First-principles data

* MnGa4 [Im-3m], +2% biaxial strain in the (110) plane, other dimensions held: PBEsol+DMFT (remark: not the ground state) highest long-lived on-site d-electron moment in the paramagnetic (PM) phase 0.690 μ_B, largest instantaneous d-electron local moment 2.013 μ_B, quasiparticle mass enhancement 1.705
* L10 MnGa, under uniaxial strain of +2% in the [110] direction: PBEsol+DMFT (remark: not the ground state) highest long-lived on-site d-electron moment in the paramagnetic (PM) phase 2.397 μ_B, largest instantaneous d-electron local moment 2.864 μ_B
* Fe2InO [I41/amd]: PBEsol+DMFT (remark: not the ground state) highest long-lived on-site d-electron moment in the paramagnetic (PM) phase 2.230 μ_B, largest instantaneous d-electron local moment 2.561 μ_B
* Ni2Cu3 [Immm]: PBEsol+DMFT highest long-lived on-site d-electron moment in the paramagnetic (PM) phase 0.239 μ_B, largest instantaneous d-electron local moment 1.001 μ_B, quasiparticle mass enhancement 1.875
* H2V2O5 [C2/m], ε_biax = +1.2% in the (001) plane: PBEsol+DMFT highest long-lived on-site d-electron moment in the paramagnetic (PM) phase 0.780 μ_B, largest instantaneous d-electron local moment 1.585 μ_B, quasiparticle mass enhancement 2.532
* Pt4Pd4Ga [I4/mmm]: PBEsol+DMFT highest long-lived on-site d-electron moment in the paramagnetic (PM) phase 0.059 μ_B, largest instantaneous d-electron local moment 0.762 μ_B, quasiparticle mass enhancement 1.046
* Ti4RhCo3 [P4/mmm], on the lattice of Sc4RhCo3: PBEsol+DMFT highest long-lived on-site d-electron moment in the paramagnetic (PM) phase 0.731 μ_B, largest instantaneous d-electron local moment 1.641 μ_B, quasiparticle mass enhancement 1.911
* RuCo2GeSi2 [Amm2]: PBEsol+DMFT highest long-lived on-site d-electron moment in the paramagnetic (PM) phase 0.312 μ_B, largest instantaneous d-electron local moment 1.399 μ_B, quasiparticle mass enhancement 1.453
* V3CoN2 [P63/mmc], lattice parameters set to V3ZnN2 values: PBEsol+DMFT highest long-lived on-site d-electron moment in the paramagnetic (PM) phase 0.627 μ_B, largest instantaneous d-electron local moment 1.847 μ_B, quasiparticle mass enhancement 1.792
* Ba4Hf3RuO12 [P4/mmm]: PBEsol+DMFT highest long-lived on-site d-electron moment in the paramagnetic (PM) phase 1.466 μ_B, largest instantaneous d-electron local moment 1.950 μ_B, quasiparticle mass enhancement 3.558
* TiW2TaCo8 [P3m1]: PBEsol+DMFT highest long-lived on-site d-electron moment in the paramagnetic (PM) phase 0.401 μ_B, largest instantaneous d-electron local moment 1.612 μ_B, quasiparticle mass enhancement 1.451
* AlPd3 [Pm-3m]: PBEsol+DMFT highest long-lived on-site d-electron moment in the paramagnetic (PM) phase 0.039 μ_B, largest instantaneous d-electron local moment 0.697 μ_B, quasiparticle mass enhancement 1.063
* Cr3S4 [R-3], pressurized to 2 GPa: PBEsol+DMFT highest long-lived on-site d-electron moment in the paramagnetic (PM) phase 0.327 μ_B, largest instantaneous d-electron local moment 1.985 μ_B, quasiparticle mass enhancement 1.303
* SrV2O5 [Pmmn]: PBEsol+DMFT highest long-lived on-site d-electron moment in the paramagnetic (PM) phase 0.987 μ_B, largest instantaneous d-electron local moment 1.577 μ_B
* VPt2Al4 [R-3m], +3% uniaxial strain along [1-100]: PBEsol+DMFT (remark: not the ground state) highest long-lived on-site d-electron moment in the paramagnetic (PM) phase 2.505 μ_B, largest instantaneous d-electron local moment 2.915 μ_B
* Mn3Al2Si [Cmmm]: PBEsol+DMFT highest long-lived on-site d-electron moment in the paramagnetic (PM) phase 1.985 μ_B, largest instantaneous d-electron local moment 2.587 μ_B